compound & system & theory & remark & A_iso(⁶⁹Ga) [MHz] & ⁶⁹Ga principal hyperfine coupling (smallest in magnitude) [MHz] & ⁶⁹Ga hyperfine principal value (intermediate in magnitude) [MHz] & ⁶⁹Ga HFC tensor principal value of greatest magnitude [MHz] \\
\hline
amorphous InGaZnO4 of low density (4.75 g/cm³) & Ga atom (neighbours O at 1.82, 1.83, 1.85 and 1.88 Å; nearest metal Ga at 2.85 Å; 4.77 Å from the defect) at an O vacancy holding one H (charge 0; as H on metal; the missing O was bonded to 2 In and 1 Ga; nearest metals Ga at 1.7 Å, In at 2.7 Å, Zn at 3.3 Å, Ga at 3.3 Å and In at 3.4 Å) & LAK on r2SCAN geometries & not checked against measurements; a learned potential made the glass; the isotropic part lacks core polarization & 43.0 & 40.8 & 41.2 & 47.1 \\
In-Ga-Zn oxide (amorphous, 1:3:6 metal atomic ratio) & Ga atom (neighbours O at 1.79, 1.82, 1.86 and 1.89 Å; nearest metal Zn at 2.78 Å; 2.76 Å from the defect) at interstitial H (charge 0; as H on metal; nearest metals Zn at 1.8 Å, Ga at 2.8 Å, Zn at 2.9 Å, Zn at 3.0 Å and Zn at 3.2 Å) & r2SCAN & a learned potential made the glass; the structure isn't a minimum in HSE06; this method's Ga and In couplings were 30 to 70% too small in two measured radicals; the isotropic part lacks core polarization; this form is never the stable one in HSE06 & -22.0 & -21.5 & -22.0 & -22.5 \\
amorphous Ga-Zn oxide (Ga:Zn = 5:1) & Ga atom (neighbours O at 1.84, 1.85, 1.90 and 2.28 Å; nearest metal Ga at 2.96 Å; 2.5 Å from the defect) with the most spin in its sphere at an O vacancy (charge +1; the missing O was bonded to 2 Ga and 1 Zn; nearest metals Ga at 1.7 Å, Ga at 2.5 Å, Zn at 2.8 Å, Ga at 3.4 Å and Ga at 3.6 Å) & HSE06 on r2SCAN geometries & not checked against measurements; a learned potential made the glass; it may ionize in a larger cell; this method's Ga and In couplings were 30 to 70% too small in two measured radicals; the isotropic part lacks core polarization; this form is never the stable one in HSE06 & 1729 & 1686 & 1687 & 1813 \\
In-Ga-Zn oxide (amorphous, 1:1:4 metal atomic ratio) & Ga atom (neighbours O at 1.79, 1.87, 1.87 and 1.90 Å; nearest metal Ga at 3.03 Å; 4.38 Å from the defect) at an O vacancy (charge +1; the missing O was bonded to 1 In, 1 Ga and 2 Zn; nearest metals Ga at 1.8 Å, Zn at 2.2 Å, In at 2.5 Å, Zn at 2.6 Å and Zn at 3.2 Å) & LAK on r2SCAN geometries & not checked against measurements; a learned potential made the glass; the isotropic part lacks core polarization; this form is never the stable one in HSE06 & 107 & 101 & 102 & 117 \\
amorphous InGaO_x (In/Ga = 2/1) & Ga atom (neighbours O at 1.82, 1.86 and 1.88 Å; nearest metal In at 3.25 Å; 2.13 Å from the defect) with the most spin in its sphere at an O vacancy (charge +1; the missing O was bonded to 1 In and 2 Ga; nearest metals Ga at 2.1 Å, Ga at 2.5 Å, In at 2.6 Å, In at 3.3 Å and Ga at 3.3 Å) & HSE06 on r2SCAN geometries & not checked against measurements; a learned potential made the glass; it may ionize in a larger cell; this method's Ga and In couplings were 30 to 70% too small in two measured radicals; the isotropic part lacks core polarization; this form is never the stable one in HSE06 & 2347 & 2285 & 2286 & 2471 \\
In-Ga-Zn oxide (amorphous, 1:2:1 metal atomic ratio) & Ga atom (neighbours O at 1.83, 1.83, 1.84 and 1.86 Å; nearest metal Zn at 3.09 Å; 4.48 Å from the defect) at an O vacancy (charge +1; the missing O was bonded to 3 Ga; nearest metals Ga at 1.8 Å, Ga at 1.8 Å, Ga at 2.4 Å, Ga at 3.3 Å and Zn at 3.4 Å) & LAK on r2SCAN geometries & not checked against measurements; a learned potential made the glass; the isotropic part lacks core polarization; this form is never the stable one in HSE06 & 22.0 & 20.4 & 20.5 & 25.0 \\
amorphous GaZnO_x (Ga/Zn = 2/1) & Ga atom (neighbours O at 1.84, 1.85, 1.88 and 1.94 Å; nearest metal Ga at 2.75 Å; 2.06 Å from the defect) at an O vacancy (charge +1; the missing O was bonded to 3 Ga; nearest metals Ga at 1.9 Å, Ga at 2.1 Å, Ga at 2.4 Å, Ga at 2.8 Å and Zn at 3.1 Å) & LAK on r2SCAN geometries & not checked against measurements; a learned potential made the glass; the isotropic part lacks core polarization; this form is never the stable one in HSE06 & 115 & 99.0 & 101 & 143 \\
amorphous Ga2O3 & Ga atom (neighbours O at 1.77, 1.82, 1.87 and 1.88 Å; nearest metal Ga at 2.80 Å; 5.43 Å from the defect) at an O vacancy holding one H (charge 0; as H on metal; the missing O was bonded to 3 Ga; nearest metals Ga at 1.7 Å, Ga at 1.8 Å, Ga at 2.4 Å, Ga at 3.0 Å and Ga at 3.2 Å) & HSE06 on r2SCAN geometries & not checked against measurements; a learned potential made the glass; this method's Ga and In couplings were 30 to 70% too small in two measured radicals; the isotropic part lacks core polarization; this form is never the stable one in HSE06 & 24.5 & 22.8 & 23.1 & 27.7 \\
In-Ga-Zn oxide (amorphous, 2:3:1 metal atomic ratio) & Ga atom (neighbours O at 1.83, 1.84 and 1.87 Å; nearest metal In at 2.95 Å; 1.89 Å from the defect) with the most spin in its sphere at an O vacancy holding one H (charge 0; as H on metal; the missing O was bonded to 1 In and 2 Ga; nearest metals Ga at 1.9 Å, In at 1.9 Å, Ga at 2.1 Å, Ga at 3.1 Å and Ga at 3.6 Å) & r2SCAN & not checked against measurements; a learned potential made the glass; this method's Ga and In couplings were 30 to 70% too small in two measured radicals; the isotropic part lacks core polarization; this form is never the stable one in HSE06 & 1740 & 1680 & 1681 & 1859 \\
amorphous In-Ga oxide (In:Ga = 1:1) & Ga atom (neighbours O at 1.81, 1.85 and 1.94 Å; nearest metal Ga at 2.97 Å; 1.79 Å from the defect) with the most spin in its sphere at an O vacancy holding two H (charge +1; as H2; the missing O was bonded to 1 In and 2 Ga; nearest metals Ga at 1.8 Å, In at 2.1 Å, Ga at 3.0 Å, Ga at 3.0 Å and Ga at 3.2 Å) & LAK on r2SCAN geometries & not checked against measurements; a learned potential made the glass; it may ionize in a larger cell; the isotropic part lacks core polarization; this form is never the stable one in HSE06 & 1948 & 1885 & 1887 & 2071 \\
amorphous GaZnO_x (Ga/Zn = 1/1) & Ga atom (neighbours O at 1.86, 1.87, 1.87 and 1.88 Å; nearest metal Ga at 2.84 Å; 4.26 Å from the defect) at an O vacancy (charge +1; the missing O was bonded to 2 Ga and 2 Zn; nearest metals Zn at 1.9 Å, Ga at 2.0 Å, Ga at 2.5 Å, Zn at 2.6 Å and Zn at 3.1 Å) & HSE06 on r2SCAN geometries & not checked against measurements; a learned potential made the glass; this method's Ga and In couplings were 30 to 70% too small in two measured radicals; the isotropic part lacks core polarization; this form is never the stable one in HSE06 & 74.6 & 71.0 & 71.3 & 81.4 \\
amorphous In-Ga-Zn oxide (In:Ga:Zn = 1:3:2) & Ga atom (neighbours O at 1.83, 1.86, 1.98 and 2.01 Å; nearest metal Ga at 2.77 Å; 1.79 Å from the defect) at an O vacancy (charge +1; the missing O was bonded to 1 In and 2 Ga; nearest metals Ga at 1.8 Å, Ga at 1.8 Å, In at 2.5 Å, Ga at 3.0 Å and Zn at 3.2 Å) & r2SCAN & not checked against measurements; a learned potential made the glass; this method's Ga and In couplings were 30 to 70% too small in two measured radicals; the isotropic part lacks core polarization; this form is never the stable one in HSE06 & 652 & 603 & 607 & 745 \\
amorphous In-Ga oxide (In:Ga = 1:5) & Ga atom (neighbours O at 1.90, 1.92 and 1.92 Å; nearest metal Ga at 3.11 Å; 1.74 Å from the defect) with the most spin in its sphere at an O vacancy (charge +1; the missing O was bonded to 3 Ga; nearest metals Ga at 1.7 Å, Ga at 2.7 Å, Ga at 2.7 Å, Ga at 3.2 Å and Ga at 3.3 Å) & HSE06 on r2SCAN geometries & not checked against measurements; a learned potential made the glass; this method's Ga and In couplings were 30 to 70% too small in two measured radicals; the isotropic part lacks core polarization; this form is never the stable one in HSE06 & 4160 & 4087 & 4089 & 4304 \\
In-Ga-Zn oxide (amorphous, 5:1:6 metal atomic ratio) & Ga atom (neighbours O at 1.81, 1.83 and 1.87 Å; nearest metal In at 3.02 Å; 1.81 Å from the defect) with the most spin in its sphere at an O vacancy (charge +1; the missing O was bonded to 2 In, 1 Ga and 1 Zn; nearest metals Ga at 1.8 Å, In at 2.0 Å, Zn at 2.4 Å, In at 2.7 Å and In at 3.6 Å) & r2SCAN & not checked against measurements; a learned potential made the glass; this method's Ga and In couplings were 30 to 70% too small in two measured radicals; the isotropic part lacks core polarization; this form is never the stable one in HSE06 & 1131 & 1066 & 1069 & 1257 \\
In-Ga-Zn oxide (amorphous, 1:4:1 metal atomic ratio) & Ga atom (neighbours O at 1.85, 1.86, 1.86 and 2.00 Å; nearest metal In at 3.15 Å; 2.04 Å from the defect) at an O vacancy (charge +1; the missing O was bonded to 3 Ga; nearest metals Ga at 1.8 Å, Ga at 2.0 Å, Ga at 2.2 Å, Zn at 2.9 Å and Ga at 2.9 Å) & LAK on r2SCAN geometries & not checked against measurements; a learned potential made the glass; it may ionize in a larger cell; the isotropic part lacks core polarization; this form is never the stable one in HSE06 & 139 & 136 & 136 & 144 \\
amorphous GaZnO_x (Ga/Zn = 1/5) & Ga atom (neighbours O at 1.83, 1.86, 1.87 and 1.97 Å; nearest metal Zn at 2.99 Å; 4.58 Å from the defect) at an O vacancy (charge +1; the missing O was bonded to 1 Ga and 2 Zn; nearest metals Ga at 1.8 Å, Zn at 1.8 Å, Zn at 1.8 Å, Zn at 3.1 Å and Zn at 3.4 Å) & HSE06 on r2SCAN geometries & not checked against measurements; a learned potential made the glass; this method's Ga and In couplings were 30 to 70% too small in two measured radicals; the isotropic part lacks core polarization; this form is never the stable one in HSE06 & 92.0 & 88.0 & 88.0 & 100 \\
In-Ga-Zn oxide (amorphous, 3:2:1 metal atomic ratio) & Ga atom (neighbours O at 1.80, 1.89 and 1.90 Å; nearest metal Zn at 2.66 Å; 1.83 Å from the defect) with the most spin in its sphere at an O vacancy holding one H (charge 0; as H on metal; the missing O was bonded to 1 Ga and 3 Zn; nearest metals Zn at 1.7 Å, Ga at 1.8 Å, Zn at 2.0 Å, In at 3.2 Å and Ga at 3.5 Å) & r2SCAN & not checked against measurements; a learned potential made the glass; this method's Ga and In couplings were 30 to 70% too small in two measured radicals; the isotropic part lacks core polarization; this form is never the stable one in HSE06 & 1606 & 1530 & 1535 & 1752 \\